Calculated properties

In₂O₃ in the amorphous phase, In atom (bonded to 6 O; 2.68 Å from the defect) at interstitial H (charge -1; as a hydroxyl; nearest metals In at 2.6 Å, In at 2.7 Å, In at 2.7 Å, In at 2.9 Å and In at 3.5 Å) by r2SCAN (remark: such values missed their lab check, which had only other elements; a learned potential made the glass; it may ionize in a larger cell; metals trap two of the electrons, and in HSE06 such forms are almost never as stable as charge +1; includes a lasting rearrangement of the glass) → quadrupole coupling C_Q of ¹¹⁵In 242 MHz, field-gradient asymmetry η 0.89
gaseous P(NH2)(OtBu)2, name: aminobis(tert-butoxy)phosphine by ωB97M-V//ωB97X-D3(BJ) (remark: the ion is at best metastable) → O 2p share of the extra electron's orbital in the fragmented anion 42 %, P 3p share of the extra electron's orbital in the fragmented anion 23 %, P 3s share of the extra electron's orbital in the fragmented anion 15 %, N 2p share of the extra electron's orbital in the fragmented anion 5 %, C 2p share of the extra electron's orbital in the fragmented anion 5 %, share of the extra electron's orbital in the fragmented anion that lies outside the free atoms' occupied shells 6 %
α-cristobalite SiO₂(101) slab bearing 4.9 single silanols (≡Si-OH) per square nanometer of surface, band of the symmetric N-C stretch of CH2 bonded to C and N (mixed with the rock of CH3 bonded to C; C-C stretch of CH3 bonded to C; one mode per cell) at the reacting site after the step O-H* + Hf(NEt2)4 → O-Hf(NEt2)3* + HNEt2, 1.6 nm² cell by rev-vdW-DF2 (remark: not checked against measurements; the product may have lower forms) → infrared intensity (per cell, field normal to the surface) 3.5 km/mol
gaseous NiCl(NH2), name: amidochloronickel by G0W0@ωB97X-D3(BJ)//ωB97X-D3(BJ) (remark: not checked against measurements) → binding energy of occupied level 13 (counted from the highest, with levels of like energy grouped) 13.0 eV, binding energy of occupied level 14 (counted from the highest, with levels of like energy grouped) 13.5 eV, binding energy of occupied level 15 (counted from the highest, with levels of like energy grouped) 14.2 eV, binding energy of occupied level 16 (counted from the highest, with levels of like energy grouped) 14.9 eV, binding energy of occupied level 17 (counted from the highest, with levels of like energy grouped) 15.8 eV, binding energy of occupied level 18 (counted from the highest, with levels of like energy grouped) 16.9 eV
amorphous gallium-zinc oxide (2:1 Ga:Zn), Ga atom (bonded to 4 O; 2.68 Å from the defect) at interstitial H (charge +1; as a hydroxyl; nearest metals Ga at 2.4 Å, Zn at 2.5 Å, Zn at 2.6 Å, Ga at 2.7 Å and Ga at 3.0 Å) by HSE06 on r2SCAN geometries (remark: such values missed their lab check; a learned potential made the glass; includes a lasting rearrangement of the glass) → quadrupole coupling C_Q of ⁷¹Ga 19.9 MHz
ordered Mg₀.₇₅Cd₀.₂₅Te (P4̄3m, cubic), O replacing Te, an ordered alloy by G₀W₀@r2SCAN + r2SCAN+rVV10 relaxation energies (remark: spin-orbit coupling matters here, and is left out; a charge may not be stable; may be too deep; the host's gap may be too narrow; not converged with the cell's size; not checked against measurements) → transition level above valence band (-1/-2) 2.93 eV
Si, defect pair of a vanadium interstitial and Au at a substitutional site, charge -1, spin 3/2, about C3v symmetry, nucleus: Si with 3 Si at 2.34 to 2.35 Å, 1 Au at 2.46 Å and 1 V at 2.72 Å, 2.72 Å from the atom with the most spin, mean of 3 alike by HSE06 (remark: sensitive to the k-mesh) → net spin on the atom (in its Voronoi cell) -0.002 electrons, net s spin on the atom (in its PAW sphere) -0.008 electrons, net p spin on the atom (in its PAW sphere) -0.008 electrons, net d spin on the atom (in its PAW sphere) 0.003 electrons
the gas-phase abstraction Ti(N(CH3)2)2Cl2 + SiCl3 → Ti(N(CH3)2)2Cl + SiCl4 by ωB97X-D3(BJ) → activation entropy at 298 K and 1 bar (from separated reactants, doublet path) -203.4 J/(mol K), zero-point contribution to the activation enthalpy (from separated reactants, doublet path) 3.3 kJ/mol
one Se atom on free-standing pristine monolayer 1H-WS2 by transition-state theory on HSE06-D3(BJ) on r2SCAN+rVV10 geometries (remark: not checked against measurements; bonds of the sheet break open; new bonds form within the sheet; the atom probably desorbs more easily than it passes; rough, by a factor of ten or more; no tunnelling) → log10 of the rate of crossing the barrier through the sheet in s⁻¹ (from where it lands, 25 °C) -111.5, log10 of the rate of crossing the barrier through the sheet in s⁻¹ (from where it lands, 400 °C) -42.9
GaAs(110) (clean surface), N atom (in H3N2; bonded to H and N, and to Ga of the surface) of the adsorbed product of the step N2H4 → NHNH2* + H* (N2H4 dissociates at a bond to H), coverage 0.74 per nm² by HSE06 ΔSCF on r2SCAN+rVV10 geometries (remark: its lab check passed, but had no case like this; the product may have lower forms) → core-level N 1s binding energy (from the vacuum level of the adsorbate-free surface, calibrated to one measured line) 403.30 eV
a single Sb adatom at an A step (with a square microfacet) of Ir(111) by PBEsol → energy at the step's foot relative to the terrace -1.098 eV
wurtzite ZnO (P63mc), Au on Zn's site, net spin 0 μB at charge +1 and 1 μB at charge 0 by HISS + one-dimensional multiphonon theory with HSE06 coupling (remark: a lower electronic state was found; one vibration describes it poorly; near or past the s-wave limit, so it only shows fast capture; such values missed their lab check badly, and real capture can be far faster) → direct multiphonon capture cross-section at 300 K (hole capture at charge 0) 3.2e-14 cm²
non-crystalline In–Ga–Zn oxide with [In]:[Ga]:[Zn] = 1:2:1, O atom (bonded to 1 In, 1 Ga and 1 Zn; 3.58 Å from the defect) at interstitial H (charge -1; as a hydroxyl; nearest metals Zn at 2.3 Å, Ga at 2.6 Å, In at 2.7 Å, In at 2.7 Å and In at 2.8 Å) by r2SCAN (remark: such values missed their lab check; a learned potential made the glass; metals trap two of the electrons, and in HSE06 such forms are almost never as stable as charge +1; includes a lasting rearrangement of the glass) → quadrupole coupling C_Q of ¹⁷O 2.65 MHz, field-gradient asymmetry η 0.35
gaseous GaMe(OMe)2, name: dimethoxo(methyl)gallium by G0W0@ωB97X-D3(BJ)//ωB97X-D3(BJ) (remark: not checked against measurements) → binding energy of occupied level 8 (counted from the highest, with levels of like energy grouped) 14.8 eV, binding energy of occupied level 9 (counted from the highest, with levels of like energy grouped) 15.1 eV, binding energy of occupied level 10 (counted from the highest, with levels of like energy grouped) 15.6 eV, binding energy of occupied level 11 (counted from the highest, with levels of like energy grouped) 16.4 eV, binding energy of occupied level 12 (counted from the highest, with levels of like energy grouped) 21.7 eV, binding energy of occupied level 13 (counted from the highest, with levels of like energy grouped) 22.6 eV
InAlP2 (P-4m2), Sn on P's site by DD-RSH-CAM (remark: this method missed its lab check on levels) → zero phonon line (electron capture at charge 0) 1.36 eV, relaxation energy (electron capture at charge 0) 0.29 eV, mean phonon energy (electron capture at charge 0) 28 meV, lower bound on the Huang Rhys factor (electron capture at charge 0) 10.4, classical barrier to nonradiative capture (electron capture at charge 0) 0.96 eV, emission peak if radiative (electron capture at charge 0) 1.06 eV
the reaction Sc(Cp)* → Sc(cyclo[CCHCHCHCH])* + H* on Al/Sc-terminated Al3Sc(111) precovered with 6.9 Sc per nm², 1.16 nm² cell by rev-vdW-DF2 (remark: this method puts whole depositions too far uphill; the program warned about an electronic state) → reaction energy (each species adsorbed separately) -0.86 eV
In impurity at the coincidence interface of (111)-oriented Cu and (0001)-oriented Ti, one solute atom per 0.66 nm², matched at 4:3 surface cells, rotated by 30°, Ti strained by -0.6% and -0.6% by r2SCAN (remark: not checked against measurements; an idealized interface, with no sites tried inside the Ti; the conductor would break within itself first) → free-surface segregation energy from a substitutional site in bulk Cu (negative if bound) (solute on the Cu fracture surface) -1.23 eV
amorphous Ga2O3, O atom (bonded to 3 Ga at 1.79 to 1.92 Å), defect-free, quenched sample 5 by HSE06 on r2SCAN geometries (remark: such values missed their lab check; a learned potential made the glass) → quadrupole coupling C_Q of ¹⁷O 4.69 MHz
the reaction Al(CH3)3* → Al(CH3)2* + CH3* on Rh(111) precovered with 1.3 hfac per nm², 1.57 nm² cell, hfac: hexafluoroacetylacetonate by harmonic transition-state theory on RPBE//rev-vdW-DF2 (remark: an adsorbed state may be short-lived; may be too fast, as any rise to the separated fragments isn't counted) → log10 of the forward rate constant in s⁻¹ (200 °C) 11.6, log10 of the forward rate constant in s⁻¹ (300 °C) 11.8, log10 of the forward rate constant in s⁻¹ (400 °C) 11.9
substitutional nitrogen impurity (N_O) in amorphous In-Ga-Zn-O of composition In:Ga:Zn = 1:4:1, at an O site originally bonded to Ga at 1.85 Å, Ga at 1.91 Å, Ga at 2.01 Å by HSE06 (relaxed in HSE06) (remark: a learned potential made the glass; not checked against measurements, and a related check on crystals missed; the RPA puts such levels lower in energy; one site in one model; includes a lasting rearrangement of the glass) → transition level below conduction band (+1/-1) 0.80 eV
hydroxylated monoclinic ZrO₂(1̄11) with 4.5 bridging OH/nm², reaction O-H* + O-ZrBr3* → (O)2ZrBr2* + HBr (later ligand exchange; following O-H* + ZrBr4 → O-ZrBr3* + HBr; the grafted Zr is bonded to two O and one OH of the surface), 1.33 nm² cell by HSE06-D3(BJ)//r2SCAN+rVV10 (remark: not checked against measurements; may be largely strain; the initial surface has a lower form) → reaction energy (to the separated products) 1.99 eV, reaction energy (to the adsorbed products, before desorption) 1.35 eV
gaseous Ga(OMe)2, name: dimethoxogallium by binary-encounter-Bethe (BEB) theory on G0W0 levels//ωB97X-D3(BJ) (remark: not checked against measurements) → total electron-impact ionization cross section at 70 eV 12.9 Å², total electron-impact ionization cross section at 100 eV 12.8 Å², total electron-impact ionization cross section at 200 eV 10.7 Å², total electron-impact ionization cross section at 500 eV 6.69 Å², total electron-impact ionization cross section at 1000 eV 4.20 Å²
Ti(HI)(NH)I₃* → Ti(NH)I₃* + HI* on N/Ti-terminated TiN(100) by r2SCAN+rVV10//rev-vdW-DF2 (remark: the same calculation in rev-vdW-DF2 missed its lab check) → activation barrier from the adsorbed reactant 0.08 eV
rutile GeO2 (P42/mnm) with Hf on 6.25% of the Ge sites (2.2×10²¹ cm⁻³), periodic array of neutral dopants, at the undoped r2SCAN lattice, no spin-orbit coupling by HSE06 on r2SCAN geometries (remark: not checked against measurements) → shift of the valence band edge on doping (aligned at the host's cores) -0.010 eV, spectral weight kept by the valence band edge 99 %, share of the valence band edge on Hf 0.1 %, shift of the conduction band edge on doping (aligned at the host's cores) 0.303 eV, spectral weight kept by the conduction band edge 91 %, share of the conduction band edge on Hf 0.8 %
the reaction CHOH* → HCO* + H* on Al-terminated D023-ZrAl3(110) by harmonic transition-state theory on r2SCAN+rVV10//rev-vdW-DF2 (remark: the same calculation in rev-vdW-DF2 missed its lab check on barriers) → log10 of the forward rate constant in s⁻¹ (200 °C) 6.6, log10 of the forward rate constant in s⁻¹ (300 °C) 7.6, log10 of the forward rate constant in s⁻¹ (400 °C) 8.2, log10 of the backward rate constant in s⁻¹ (300 °C, per site at unit coverages) 1.0
Ni solute at the Σ3 (111)[11̄0] STGB in fcc Al, one solute atom per 0.83 nm² by PBEsol (remark: only its sign in r2SCAN was checked against measurements; may depend on the cell's size) → Rice-Wang change in the work of separation per solute atom (negative if embrittling) (solute at its most stable site on either fracture surface) 0.04 eV
diamond-cubic Ge (Fd-3m), Ir on Ge's site, in its lowest form at each charge by DD-r2SCAN (remark: the spin is unsure) → relaxation volume (charge -1, Fermi level at the valence band top) -2.8 Å³, relaxation volume (charge -1, Fermi level at the conduction band bottom) -10.5 Å³, slope of the formation energy with tensile biaxial strain in the (001) plane (charge -1, Fermi level at the valence band top, minimum over orientations) -54 meV/%, slope of the formation energy with tensile biaxial strain in the (001) plane (charge -1, Fermi level at the valence band top, maximum over orientations) 52 meV/%, slope of the formation energy with tensile strain under uniaxial stress along [110] (charge -1, Fermi level at the valence band top, minimum over orientations) -104 meV/%, slope of the formation energy with tensile strain under uniaxial stress along [110] (charge -1, Fermi level at the valence band top, maximum over orientations) 51 meV/%
bare MgO(100), ordered monolayer of the thiol C12H26S (R-SH → RS* + H*, R = dodecyl, H* on a surface anion), 4.55 molecules per nm², 2 per cell by BEEF-vdW on rev-vdW-DF2 geometries (remark: this kind of calculation missed its lab check; such changes were mostly too negative; protons moved, so the layer isn't quite the equation's product) → change in work function on coating (the step in the vacuum level, with no band bending) 0.58 eV
gas-phase proton-transfer reaction TiCl₂F₂ + HF → TiClF₃ + HCl by transition-state theory with Eckart tunneling on r2SCAN-D4//ωB97X-D3(BJ) (remark: the same calculation in ωB97M-V missed its lab check on rates) → log10 of the rate constant in cm³ molecule⁻¹ s⁻¹ (100 °C, high-pressure limit) -14.5, log10 of the rate constant in cm³ molecule⁻¹ s⁻¹ (200 °C, high-pressure limit) -14.2, log10 of the rate constant in cm³ molecule⁻¹ s⁻¹ (300 °C, high-pressure limit) -14.0, log10 of the rate constant in cm³ molecule⁻¹ s⁻¹ (400 °C, high-pressure limit) -13.8
Al(acac)(CH₃)* → Al(acac)* + CH₃* on the Pt(111) surface, acac: acetylacetonate by optB88-vdW//rev-vdW-DF2 (remark: this method puts whole depositions too far uphill) → reaction energy (each species adsorbed separately) -0.34 eV
TiN(001)/a-ZrO₂/TiN(001) stack with 5.2 extra O atoms per nm², O atom (bonded to 3 Zr at 2.14 to 2.18 Å; 2.4 Å from the defect's centre; 3.9 Å into the amorphous ZrO2 from the electrode's outer plane) at an O vacancy (1.9 Å into the amorphous ZrO2 from the electrode's outer plane) in a stack by r2SCAN (remark: one small model of the interface; a lower structure may be missing) → Bader charge of O (ground state) -1.37 e, gain of electrons on the atom with a core hole (in the bands within about 1 eV of the Fermi level) 0.00
alpha-Al₂O₃ (R3̄c, rhombohedral), defect pair of a H interstitial and La replacing Al, charge +1 by r2SCAN (remark: such values missed their lab check) → initial-state O 1s binding-energy shift from the perfect crystal (one atom 4.5 Å from the defect's centre) 0.57 eV